[PET-OMAD-S (machine-learned potential)] AgZr2Au3 (P4/mmm, #123): lowest Γ-point phonon frequency excluding acoustic modes (imaginary reported as negative) = 60.31 cm^-1
[AM05] PtSnS2Se (C2/m, #12) (remark: doubtful: it includes the strain energy of another functional's geometry): E_form = -0.28 eV per atom
[HSE06] Ni2In3 (P-3m1, #164): mean density of states in a window of roughly ±0.2 eV centred on EF = 0.250 states/eV per atom
[PBEsol] ordered Mg0.8Zn0.2O (I4/m, #87): electron effective mass m* = 0.32 mₑ
[LDA+U] ZnAl2Se2S2 (P2, #3): mixing enthalpy with respect to P-42m ZnAl2Se4 and P-42m ZnAl2S4 = 6.514 meV/atom
[HSE06] BaAg3Ga (I4mm, #107): mean density of states in a window of roughly ±0.2 eV centred on EF = 0.374 states/eV per atom
[r2SCAN] Li2TlPBr6 (R-3): lowest Γ-point phonon frequency excluding acoustic modes (imaginary reported as negative) = 28.28 cm^-1
[LDA] Sc2Te3 (Immm, #71) (remark: without LO-TO splitting): highest phonon wavenumber at q = 0 (without LO–TO splitting) = 242 cm^-1
[MACE-MPA-0 (machine-learned potential)] YScIn6 (P4/mmm, #123): compression modulus = 54 GPa
[r2SCAN] RbF2 (I4/mmm, #139), under uniaxial strain of +1% in the [100] direction: mean atomic volume = 18.8 A^3/atom
[HSE06] Ra2YMoO6 (Fm-3m): compression modulus = 149 GPa
[GW (G0W0 from HSE06)] Mg2CdZnO4 (R3m, #160): calculated minimum vertical band gap = 3.726 eV
[MS2] Cs2PtH2 (I4/mmm, #139): mean atomic volume = 26.2 A^3/atom
[DD-r2SCANH] Bi2Sb4O8S (P-1, #2): calculated energy gap = 2.74 eV
[r2SCAN] ScNaTe2 (R3m): electron effective mass m* = 0.78 mₑ
[r2SCAN] GaGeIO6 (P312, #149): reciprocal of the direction-averaged inverse hole effective mass = 0.560 mₑ